compound, space group, case, theory, remark, result
beta-gallium sesquioxide, -, "aluminum-vacancy pair (Al_Ga–Va_O), Ga site: 6-fold O coordination, mean distance 2.00 Å, O site: 3-fold Ga coordination, mean distance 1.87 Å, net moment 1 μB (q = +1) and 0 μB (q = 0), metastable geometry for q = +1", r2SCAN meta-GGA, one charge is never the lowest (negative U); the pair isn't bound at some charges; such values missed their lab check, "E_rel (q = +1, from the q = 0 geometry) 1.09 eV; electron–phonon coupling strength (Huang–Rhys factor) in charge state +1, from the geometry of charge state 0 36; effective harmonic phonon energy of the q = +1 potential energy curve in the +1/0 configuration coordinate diagram 24 meV; E_rel (q = 0, from the q = +1 geometry) 1.29 eV; electron–phonon coupling strength (Huang–Rhys factor) in charge state 0, from the geometry of charge state +1 35; effective harmonic phonon energy of the q = 0 potential energy curve in the +1/0 configuration coordinate diagram 31 meV"
gaseous CrO2(NEtMe), -, name: (ethylmethylamido)dioxochromium, ωB97M-V//ωB97X-D3(BJ), not checked against measurements; a ground state's spin is unsure; spin-contaminated, adiabatic ionization energy (rearranged cation) 8.60 eV
bare GaN(10-10) surface, -, "O atom (in HO2; bonded to O, and to Ga of the surface) of reacted H2O2 (split into HO2 (on Ga) and H (on N)), coverage = 1.01/nm2", r2SCAN+rVV10, other products may be lower, d(O–O) 1.47 angstrom; adsorbate–substrate bond distance d(O–Ga) 1.91 angstrom; vertical offset Δz from the highest non-H atom of the pre-adsorption surface 1.7 angstrom
"AlH(CH3) adsorbed on the Cp-precovered, Al/Ni-terminated NiAl(110) surface (3.7 Cp/nm²)", -, periodic surface cell of 1.64 square nanometres, r2SCAN+rVV10//rev-vdW-DF2, the same calculation in rev-vdW-DF2 missed its lab check on clean surfaces, formation energy referenced to solid aluminum and CH4 gas -0.01 eV
pristine ruthenium (0001) surface, -, "one impact of a neutral 25 eV Ar atom, incidence ⊥ surface, two top-layer Ru atoms 1.49 and 1.54 Å off the incident axis, slab T = 0 K, depth from the top host atom (+ below, − above)", r2SCAN molecular dynamics, "one trajectory, not a mean", projectile nearest-neighbour distance after 1.2 fs 4.10 angstrom; projectile nearest-neighbour distance after 7.1 fs 3.50 angstrom; projectile nearest-neighbour distance after 13 fs 2.93 angstrom; projectile nearest-neighbour distance after 19 fs 2.40 angstrom; projectile nearest-neighbour distance after 25.4 fs 1.95 angstrom; projectile nearest-neighbour distance after 31.9 fs 1.74 angstrom
gallium adatom on platinum (100), -, -, r2SCAN+rVV10, -, energy change on exchange with a surface atom 0.579 eV
bare 4H-polytype SiC(11-20), -, "C atom (in C4H12NSi; bonded to 3 H and Si; one of 2 alike) of reacted SiMe3(NMe2) (split into C4H12NSi (on C and Si) and CH3 (on Si)), coverage = 0.93/nm2", r2SCAN ΔSCF on r2SCAN+rVV10 geometries, "its lab check passed, but had no case like this; other products may be lower", "C 1s core-level binding energy (CLBE, from the surface's pre-adsorption vacuum level, aligned to one measured peak) 290.05 eV; binding energy offset of the carbon 1s photoemission peak from the substrate's own peak 2.25 eV; C 1s CLS in the initial-state approximation, relative to the substrate peak 0.70 eV; final-state (screening) contribution to the C 1s binding energy shift from the substrate line 1.55 eV"
wurtzite AlN, P63mc, "Ge on Al's site next to interstitial H, charge 0, Cs symmetry", HSE06 at r2SCAN's lattice, -, H-Ge bond distance at the defect site 1.723 angstrom
adsorbate-free α-Al2O3(0001), -, "ordered monolayer of the carboxylic acid C7HF5O2 (R-COOH → RCOO* + H*, R = pentafluorophenyl, H* on a surface anion), packing density 2.56 molecules/nm², 1 per supercell", rev-vdW-DF2, this kind of calculation missed its lab check, "SAM thickness (uncoated surface's top atom to molecules' top atom, H atoms excluded) 6.9 angstrom"
protonolysis reaction ZrCl4 + (CH3)2NNH2 → Zr(CH3N(CH3)NH)Cl3 + HCl in the gas phase, -, -, transition-state theory with Eckart tunneling on CCSD(T)//ωB97X-D3(BJ), "the same calculation in ωB97M-V missed its lab check on rates; its basis overbinds saddles with such heavy atoms, so the barrier is probably too low", log10 of the high-pressure-limit rate constant (cm³ molecule⁻¹ s⁻¹) at 100 °C -15.3; log10 of the high-pressure-limit rate constant (cm³ molecule⁻¹ s⁻¹) at 200 °C -15.2; log10 of the high-pressure-limit rate constant (cm³ molecule⁻¹ s⁻¹) at 300 °C -15.1; log10 of the high-pressure-limit rate constant (cm³ molecule⁻¹ s⁻¹) at 400 °C -15.0
low quartz SiO2(0001) with 9.7 F per square nanometre, -, "etch step (*O)SiF3 + Cl(g) → *O• + SiClF3(g) (Cl• breaking the last Si-O back bond, from the Si side; once the site has reacted with 1 HF), in-plane supercell area: 1.44 nm2", r2SCAN+rVV10, without the halogen atom's spin-orbit coupling, "zero-point contribution to the energy of the transition state above the separated reactants -0.04 eV; zero-point correction to the adsorption energy before reaction 0.01 eV; zero-point correction to ΔE_r, non-interacting reactants to non-interacting products -0.04 eV"
pristine Si0.5Ge0.5(100) with buckled dimers in a p(2×2) arrangement, -, "Cl atom (bonded to Hf, and to Si of the surface; one of 2 alike) of intact adsorbed HfCl4, coverage = 0.82/nm2", r2SCAN ΔSCF on r2SCAN+rVV10 geometries, "its lab check passed, but had no case like this; one random arrangement of the alloy", "Cl 2p3/2 core-level binding energy (CLBE, from the surface's pre-adsorption vacuum level, aligned to one measured peak) 204.74 eV"
AlN (P63mc) with C on 6.25% of the Al sites (3.0×10²¹ cm⁻³), -, "periodic array of neutral dopants, at the undoped r2SCAN lattice, site symmetry m, no spin-orbit coupling", TASK on r2SCAN geometries, not checked against measurements, total magnetization per dopant atom 1 μB; atom-resolved magnetic moment M(C) 0.50 μB; magnetic moment on the ligands of C 0.05 μB
the reaction Mo(N(CH3)2)4* → Mo(CH3NCH2)(N(CH3)2)3* + H* on Si-terminated tetragonal MoSi2(112) precovered with 4.8 I per nm², -, 1.65 nm² cell, r2SCAN+rVV10//rev-vdW-DF2, "the same calculation in rev-vdW-DF2 missed its lab check on clean surfaces' barriers; includes a transfer of charge that depends on the cell, and is probably overstated; the layer rearranges into a higher form than its reference, and a lower one may exist", forward activation barrier from the adsorbed reactant 1.41 eV
an extra Re atom in amorphous Ni50Zr50, -, "relaxed from the largest voids, mean over sites", r2SCAN meta-GGA, this method missed its lab check; a learned potential made the glass; some hops end in hardly any well; other atoms move most in some hops; single hops understate the barrier to diffusion, E_m of the easiest single hop 1.03 eV
aqueous scission of the silicon–oxygen bond in SiH(GeH3)2-OH (a molecular model for SiGe) by HF in the presence of H3O⁺, -, "extra explicit H2O: 3, etchant: 1 mol/L, preassociated, mechanism: associative", ωB97M-V/SMD//B3LYP-D4, this method missed its lab check, Gibbs energy change ΔG for forming the prereaction complex from the separated reactants at 25 °C 17.5 kJ mol⁻¹; Gibbs free energy of the first transition state (Si-F bond formation and 3 H transfers) relative to the separated reactants at 25 °C 43.8 kJ mol⁻¹; Gibbs free energy of the intermediate (adduct) relative to the separated reactants at 25 °C 11.3 kJ mol⁻¹; Gibbs energy ΔG of the post-reactive complex relative to the reactants at infinite separation (25 °C) 0.2 kJ mol⁻¹